Calculated properties

Within DD-r2SCAN, Ge on Al's site next to Zn on Al's site in α-Al2O3 (space group R-3c) (in its lowest form at each charge) (remark: not checked against measurements) is found to have a relaxation volume (charge +1, Fermi level at the valence band top) of 5.3 Å³ and a relaxation volume (charge +1, Fermi level at the conduction band bottom) of 13.3 Å³.
C at a vacancy of Cu near Cu on Al's site in Cu3Al (space group Pmmn, no. 59) (with the a axis shorter than b) was studied in DFT-r2SCAN (remark: another form has nearly the same energy), where its relaxation volume (192-site supercell) equals 1.5 Å³, its distance from the defect atom to the nearest Cu atom equals 1.88 Å and its Bader charge of the C defect atom equals -1.39 e.
A pair made of substitutional arsenic on the silicon site and substitutional sulfur on the carbon site in 4H-SiC (in its lowest form at each charge) was studied in DD-r2SCAN (remark: the pair may not be bound; not checked against measurements), where its relaxation volume (charge +2, Fermi level at the valence band top) equals 13.3 Å³, its relaxation volume (charge +2, Fermi level at the conduction band bottom) equals 14.2 Å³, its slope of the formation energy with tensile biaxial strain in the (001) plane (charge +2, Fermi level at the valence band top) equals -401 meV/% and its slope of the formation energy with tensile strain under uniaxial stress along [100] (charge +2, Fermi level at the valence band top) equals -160 meV/%.
B trapped at a vacancy of Ti in Ti2N (space group P42/mnm) (B next to 1 N) was studied in DFT-r2SCAN (remark: rough, from a coarse k-mesh), where its relaxation volume equals -2.6 Å³.
Within DD-r2SCAN, a pair made of substitutional carbon on the oxygen site and substitutional titanium on the indium site in bixbyite In2O3 (in its lowest form at each charge) (remark: not checked against measurements) is found to have a relaxation volume (charge +1, Fermi level at the valence band top) of -2.7 Å³, a relaxation volume (charge +1, Fermi level at the conduction band bottom) of 3.0 Å³, a slope of the formation energy with tensile biaxial strain in the (001) plane (charge +1, Fermi level at the valence band top, minimum over orientations) of -26 meV/%, a slope of the formation energy with tensile biaxial strain in the (001) plane (charge +1, Fermi level at the valence band top, maximum over orientations) of 103 meV/%, a slope of the formation energy with tensile strain under uniaxial stress along [110] (charge +1, Fermi level at the valence band top, minimum over orientations) of -26 meV/% and a slope of the formation energy with tensile strain under uniaxial stress along [110] (charge +1, Fermi level at the valence band top, maximum over orientations) of 64 meV/%.
Within DFT-r2SCAN, interstitial Pt in rutile SnO2 (space group P42/mnm) (in the lowest form on its migration path) (remark: not checked against measurements) is found to have a relaxation volume (charge +2, Fermi level at the valence band top) of 14.9 Å³ and a relaxation volume (charge +2, Fermi level at the conduction band bottom) of 32.1 Å³.
Within DFT-r2SCAN, a pair made of substitutional fluorine on the oxygen site and substitutional yttrium on the hafnium site in zircon-type HfSiO4 (in its lowest form at each charge) (remark: not checked against measurements) is found to have a relaxation volume (charge 0) of 8.7 Å³, a slope of the formation energy with tensile biaxial strain in the (001) plane (charge 0) of -160 meV/%, a slope of the formation energy with tensile strain under uniaxial stress along [100] (charge 0, minimum over orientations) of -91 meV/% and a slope of the formation energy with tensile strain under uniaxial stress along [100] (charge 0, maximum over orientations) of -61 meV/%.
A pair made of substitutional fluorine on the oxygen site and substitutional indium on the hafnium site in baddeleyite-type HfO2 (in its lowest form at each charge) was studied in DFT-r2SCAN (remark: not checked against measurements), where its relaxation volume (charge 0) equals 3.1 Å³, its slope of the formation energy with tensile biaxial strain in the (001) plane (charge 0) equals -51 meV/% and its slope of the formation energy with tensile strain under uniaxial stress along [100] (charge 0) equals -23 meV/%.
A pair made of substitutional boron on the gallium site and substitutional zinc on the gallium site in wurtzite GaN (space group P63mc, no. 186) (in its lowest form at each charge) was studied in DD-r2SCAN (remark: not checked against measurements), where its relaxation volume (charge -1, Fermi level at the valence band top) equals -11.1 Å³, its relaxation volume (charge -1, Fermi level at the conduction band bottom) equals -17.1 Å³, its slope of the formation energy with tensile biaxial strain in the (001) plane (charge -1, Fermi level at the valence band top) equals 245 meV/%, its slope of the formation energy with tensile strain under uniaxial stress along [100] (charge -1, Fermi level at the valence band top, minimum over orientations) equals 69 meV/% and its slope of the formation energy with tensile strain under uniaxial stress along [100] (charge -1, Fermi level at the valence band top, maximum over orientations) equals 92 meV/%.
A pair made of a nitrogen interstitial and an yttrium vacancy in Al3Y (space group P63/mmc, no. 194) was studied in DFT-r2SCAN (remark: only metastable, as the same atoms are lower as a pair), where its relaxation volume (288-site supercell) equals -6.5 Å³, its distance from the defect atom to the nearest Al atom equals 1.87 Å, its distance from the N defect atom to the center of the vacant site equals 2.37 Å and its Bader charge of the N defect atom equals -2.40 e.
Within DFT-r2SCAN, a bromine interstitial in TiSi (space group Pnma, no. 62) (another low site, Br takes a site of Si and pushes that atom out, Br next to 5 Ti and 2 Si, host Si displaced off the lattice sites, 0.59 Å from the nearest ideal Si site) (remark: rough, from a coarse k-mesh) is found to have a relaxation volume of 28.0 Å³.
A pair made of substitutional hafnium on the aluminum site and substitutional lithium on the aluminum site in wurtzite AlN (space group P63mc, no. 186) (in its lowest form at each charge) was studied in DD-r2SCAN (remark: not checked against measurements), where its relaxation volume (charge -1, Fermi level at the valence band top) equals 9.7 Å³, its relaxation volume (charge -1, Fermi level at the conduction band bottom) equals 2.7 Å³, its slope of the formation energy with tensile biaxial strain in the (001) plane (charge -1, Fermi level at the valence band top) equals -456 meV/%, its slope of the formation energy with tensile strain under uniaxial stress along [100] (charge -1, Fermi level at the valence band top, minimum over orientations) equals -175 meV/% and its slope of the formation energy with tensile strain under uniaxial stress along [100] (charge -1, Fermi level at the valence band top, maximum over orientations) equals -156 meV/%.
A pair made of indium on a lattice site and sulfur on a lattice site in c-Si (in its lowest form at each charge) was studied in DD-r2SCAN, where its relaxation volume (charge 0) equals 9.9 Å³, its slope of the formation energy with tensile biaxial strain in the (001) plane (charge 0) equals -78 meV/%, its slope of the formation energy with tensile strain under uniaxial stress along [110] (charge 0, minimum over orientations) equals -55 meV/% and its slope of the formation energy with tensile strain under uniaxial stress along [110] (charge 0, maximum over orientations) equals -18 meV/%.
Within DD-r2SCAN, a pair made of substitutional calcium on the gallium site and substitutional lithium on the gallium site in β-Ga2O3 (in its lowest form at each charge) (remark: not checked against measurements) is found to have a relaxation volume (charge -2, Fermi level at the valence band top) of 12.8 Å³ and a relaxation volume (charge -2, Fermi level at the conduction band bottom) of -1.6 Å³.
Platinum on a lattice site in diamond (C) (in its lowest form at each charge) was studied in DFT-r2SCAN, where its relaxation volume (charge -1, Fermi level at the valence band top) equals 15.5 Å³, its relaxation volume (charge -1, Fermi level at the conduction band bottom) equals 14.7 Å³, its slope of the formation energy with tensile biaxial strain in the (001) plane (charge -1, Fermi level at the valence band top) equals -779 meV/% and its slope of the formation energy with tensile strain under uniaxial stress along [110] (charge -1, Fermi level at the valence band top) equals -384 meV/%.
Within DFT-r2SCAN, a pair made of substitutional fluorine on the oxygen site and substitutional tin on the silicon site in alpha-quartz SiO2 (space group P3221, no. 154) (in its lowest form at each charge) (remark: not checked against measurements) is found to have a relaxation volume (charge +1, Fermi level at the valence band top) of 6.8 Å³, a relaxation volume (charge +1, Fermi level at the conduction band bottom) of 21.7 Å³, a slope of the formation energy with tensile biaxial strain in the (001) plane (charge +1, Fermi level at the valence band top) of -26 meV/%, a slope of the formation energy with tensile strain under uniaxial stress along [100] (charge +1, Fermi level at the valence band top, minimum over orientations) of -65 meV/% and a slope of the formation energy with tensile strain under uniaxial stress along [100] (charge +1, Fermi level at the valence band top, maximum over orientations) of 52 meV/%.